Simulation summary

LAK ΔSCF on r2SCAN geometries predicts that an Al atom (bonded to 6 O at 1.85 to 2.09 Å; 3.0 Å into the amorphous Al2O3 from the electrode's outer plane) in a stack of Mo(110)/a-Al2O3/Mo(110) (remark: atoms' shifts narrowly missed their lab check; one small model of the interface; the stack has a lower, rebuilt form; the shift's zero is unsure by a few tenths of an eV; the frozen core made Al's shifts 12% off in test molecules) has a ΔE_B(Al 2p) relative to the a-Al2O3 average taken 3–5.5 Å from the metal electrode of -0.24 eV.

PBEsol ΔSCF on r2SCAN geometries predicts that an Al–vacancy defect pair (Al_{Ti}–V_{O}) in tetragonal strontium titanium oxide (No. 140) (charge +1, on the O site with 2 Ti at 1.96 Å and 4 Sr at 2.76 Å, atom: Al with 5 O at 1.78 to 1.90 Å, part of the defect) (remark: such values missed their lab check, which had only other elements) has an Al 2p binding energy minus that of aluminum substituting for titanium in charge state -1 of 0.01 eV.

HSE06 ΔSCF predicts that an Al atom (bonded to 5 O at 1.77 to 1.91 Å; 1.7 Å from the defect's centre; 4.1 Å into the amorphous Al2O3 from the interface) at an O vacancy (charge +2; 2.6 Å into the amorphous Al2O3 from the interface) in a stack of amorphous Al2O3 on (-201) β-Ga2O3 (remark: atoms' shifts narrowly missed their lab check; one small model of the interface; the glass has partly ordered; includes a wider rearrangement of the stack; the frozen core made Al's shifts 12% off in test molecules) has an Al 2p binding energy shift relative to the average inside the defect-free amorphous Al2O3 of 0.91 eV.

PBEsol ΔSCF on HSE06 geometries predicts that an Al atom (bonded to 1 H at 1.73 Å and 4 N at 1.93 to 1.99 Å; bonded to the added H; 4.2 Å into the Al0.25Ga0.75N from the interface at the N face (000-1) of Al0.25Ga0.75N) at interstitial H (charge -1; 4.8 Å into the Al0.25Ga0.75N from the interface at the N face (000-1) of Al0.25Ga0.75N) in a stack of Al2O3 on Al0.25Ga0.75N(0001) (remark: atoms' shifts narrowly missed their lab check; one small model of the interface; the glass has partly ordered; the frozen core made Al's shifts 12% off in test molecules) has a ΔE_B(Al 2p) with respect to the mean E_B inside the Al0.25Ga0.75N without the defect of -0.61 eV, an initial-state Al 2p CLS vs. the mean line of the defect-free Al0.25Ga0.75N interior of -0.54 eV and a core-hole relaxation part of the Al 2p chemical shift with respect to the mean line inside the defect-free Al0.25Ga0.75N of -0.07 eV.